{"formula": "BiIn2Se4", "sg": "Imma", "xc": "DFT (r2SCAN)", "density of electronic states g(E) within roughly 0.4 eV on either side of the Fermi level [states/eV per atom]": 0.253}
{"formula": "Ga3In5Se6Te2", "sg": "P3m1", "case": "neutral In antisite on the Se site (In(Se)) (site 5 of 6), relative to the pure elements, supercell of 48 atoms", "xc": "rVV10", "defect formation energy [eV]": 1.96}
{"formula": "Co8Si3Ge", "sg": "Pm", "xc": "DFT (r2SCAN)", "net magnetization [μ_B/atom]": 0.52}
{"formula": "CuRu2Zn9", "sg": "P4/mmm", "xc": "DFT (r2SCAN)", "density of electronic states g(E) within roughly 0.4 eV on either side of the Fermi level [states/eV per atom]": 0.387}
{"formula": "Cu2MgS4Si", "sg": "Pmn21", "case": "Ag substitutional on Cu (Ag(Cu)), 1-in-8 replacement", "xc": "mBEEF", "remark": "doubtful: it includes the strain energy of another functional's geometry", "ΔE_sub [eV]": 0.30}
{"formula": "Ca2O4Zr", "sg": "Pbam", "case": "(100) surface plane, 14.2 Å thick film", "xc": "HISS", "remark": "doubtful: it includes the strain energy of another functional's geometry", "surface energy γ [J m⁻²]": 1.54}
{"formula": "double perovskite La2MgO6Pt", "case": "(010) surface plane, 8.5 Å thick film", "xc": "hybrid DFT (HSE06)", "⟨dNN⟩ [Å]": 2.052, "film thickness measured between the outermost atomic centers [Å]": 7.582, "smallest interatomic separation [Å]": 1.913}
{"formula": "O7Sn2Sr3", "sg": "Cmcm", "case": "Au substitutional on Sn (Au(Sn)), 1-in-4 replacement", "xc": "r²SCAN+D3(BJ)", "remark": "doubtful: the cell's symmetry or starting geometry may have kept it from a lower structure", "ΔE_sub [eV]": 6.68}
{"formula": "Co2Hf2In", "sg": "P4/mbm", "case": "(100) surface plane, 3.5 Å thick film", "xc": "DFT (PBEsol)", "work function φ [eV]": 3.46}
{"formula": "CuAu-type NiPt", "case": "Al substitutional on Ni (Al(Ni)), 1-in-16 replacement", "xc": "DFT (PBEsol)", "ΔE_sub [eV]": -2.29}
{"formula": "CaCuBi", "sg": "P63mc", "case": "(10-10) surface, 11.9 Å film", "xc": "DFT (r2SCAN)", "conduction band minimum below the vacuum level [eV]": 3.66}
{"formula": "CdPb4Te5", "sg": "Immm", "xc": "MACE-MPA-0 (machine-learned potential)", "E_form [eV atom⁻¹]": -0.40}
{"formula": "MgCdSSe", "sg": "P3m1", "case": "(11-20) surface, 8.3 Å film", "xc": "DFT (PBEsol)", "conduction band minimum below the vacuum level [eV]": 3.97}
{"formula": "O6RuSrTe", "sg": "P312", "case": "N substitutional on O (N(O)), 1-in-18 replacement", "xc": "N12", "remark": "doubtful: it includes the strain energy of another functional's geometry", "ΔE_sub [eV]": 3.27}
{"formula": "Li2PtH6 (lithium hexahydridoplatinate(IV))", "sg": "Fm-3m", "case": "(111) surface plane, 11.4 Å thick film", "xc": "DFT (PBEsol)", "conduction band minimum below the vacuum level [eV]": 3.08}
{"formula": "AuPdSb2Sn6", "sg": "C2", "xc": "DFT (PBEsol)", "remark": "without LO-TO splitting", "maximum zone-center phonon frequency (no LO-TO splitting) [cm-1]": 152}
{"formula": "Ag3GeS4", "sg": "Pmn21", "case": "(110) surface plane, 10.2 Å thick film", "xc": "DFT (r2SCAN)", "conduction band minimum below the vacuum level [eV]": 5.93}
{"formula": "Mo2SeTe3", "case": "ultrathin sheet", "xc": "TASK", "remark": "doubtful", "conduction band minimum below the vacuum level [eV]": 3.34}
{"formula": "KRbTiBrCl5", "sg": "Imm2", "xc": "SOGGA", "remark": "doubtful: the cell and its end members may not have kept one structure", "ΔE_mix vs. I4mm Rb2TiBrCl5 and I4mm K2TiBrCl5 [meV atom⁻¹]": 0.685}
{"formula": "TaNb10", "sg": "C2/m", "case": "(110) surface, 9.6 Å film", "xc": "r²SCAN+SOC", "remark": "doubtful: it includes the strain energy of another functional's geometry", "surface energy γ [J m⁻²]": 2.54}
{"formula": "Nb2GaC MAX phase", "sg": "P63/mmc", "case": "Ge substituting for Ga, 1 in 8", "xc": "MACE-MPA-0 (machine-learned potential)", "ΔE_sub [eV]": 0.07}
{"formula": "FeTaTe3", "sg": "P21/m", "xc": "DFT (LDA)", "density of electronic states g(E) within roughly 0.2 eV on either side of the Fermi level [states/eV per atom]": 0.545, "spin polarization ratio near the Fermi energy [%]": 12.31, "largest single-site spin moment (m_max) [μB]": 1.866}
{"formula": "Ba2Cu4GeSb3", "sg": "P-4m2", "xc": "DFT (PBEsol)", "density of electronic states g(E) within roughly 0.4 eV on either side of the Fermi level [states/eV per atom]": 0.341}
{"formula": "HfMnO4", "sg": "P2/c", "case": "(010) surface plane, 10.3 Å thick film", "xc": "hybrid DFT (HSE06)", "remark": "not the ground state", "net magnetization [μ_B/atom]": 0.50}
{"formula": "Ca10Hg5In", "sg": "Cmme", "case": "two widely spaced dopants", "xc": "DFT (r2SCAN)", "density of electronic states g(E) within roughly 0.4 eV on either side of the Fermi level [states/eV per atom]": 0.834, "pair binding energy (negative = bound) [eV]": -0.013}
{"formula": "KLiMgO2", "sg": "C2/m", "xc": "r²SCAN+D4", "remark": "doubtful", "directional harmonic mean hole mass ⟨1/mh*⟩⁻¹ [m_e]": 2.849}
{"formula": "AuCa2Ga", "sg": "Amm2", "case": "(010) surface plane, 4.1 Å thick film", "xc": "HISS", "calculated band gap [eV]": 0.00}
{"formula": "Pb4S4SeSn4Te3", "sg": "Cm", "xc": "DFT (r2SCAN)", "CBM effective mass [m_e]": 0.17}
{"formula": "Ge5La", "sg": "Immm", "case": "neutral Ge vacancy (V(Ge)) (10-fold site), 24-atom host supercell", "xc": "HISS", "density of electronic states g(E) within roughly 0.4 eV on either side of the Fermi level [states/eV per atom]": 0.291}
{"formula": "AuPt2", "sg": "I4/mmm", "case": "(110) surface plane, 7.9 Å thick film", "xc": "r²SCAN+SOC", "work function φ [eV]": 5.54}
{"formula": "Co2MgZr3", "sg": "P4/mmm", "case": "(101) surface plane, 8.8 Å thick film", "xc": "hybrid DFT (HSE06)", "remark": "doubtful", "work function φ [eV]": 3.82}
{"formula": "SSe4TeZn6", "sg": "C222", "xc": "DFT (PBEsol)", "remark": "doubtful", "orientationally averaged electronic relative permittivity εr,∞": 7.544, "static refractive index n(0) averaged over directions": 2.747}